| Crystal | Case | Theory | Remark | Quadrupole coupling C_Q of ²H [MHz] | Field-gradient asymmetry η |
|---|---|---|---|---|---|
| InGaZnO4 with an amorphous structure | H atom (neighbours Ga at 1.67 Å (which has 4 O), Zn at 1.72 Å (3 O); nearest O at 2.51 and 2.58 Å) at interstitial H (charge -1; as H on metal; nearest metals Ga at 1.7 Å, Zn at 1.7 Å, Zn at 2.7 Å, Ga at 3.3 Å and Ga at 3.3 Å) | LAK on r2SCAN geometries | such values missed their lab check, which had only other elements; a learned potential made the glass; usually not the lowest form at this charge; includes a lasting rearrangement of the glass | 0.085 | 0.16 |
| amorphous In-Ga-O with In:Ga = 1:5 | H atom (of a hydroxyl; nearest O at 0.971 and 2.02 Å; its O has Ga at 1.88 Å (which has 5 O), Ga at 1.88 Å (4 O)) at interstitial H (charge +1; as a hydroxyl; nearest metals Ga at 2.4 Å, Ga at 2.5 Å, Ga at 2.7 Å, Ga at 2.7 Å and In at 3.5 Å) | LAK on r2SCAN geometries | such values missed their lab check, which had only other elements; a learned potential made the glass; includes a lasting rearrangement of the glass | 0.275 | 0.08 |
| amorphous In-Ga-O with In:Ga = 1:2 | H atom (neighbours Ga at 1.70 Å (which has 4 O), Ga at 1.90 Å (4 O), In at 2.38 Å (4 O); nearest O at 2.43 and 2.48 Å) at an O vacancy holding one H (charge +1; as H on metal; the missing O was bonded to 1 In and 3 Ga; nearest metals Ga at 1.9 Å, Ga at 1.9 Å, Ga at 2.2 Å, In at 2.3 Å and Ga at 3.4 Å) | DFT-r2SCAN | such values missed their lab check, which had only other elements; a learned potential made the glass | 0.066 | 0.19 |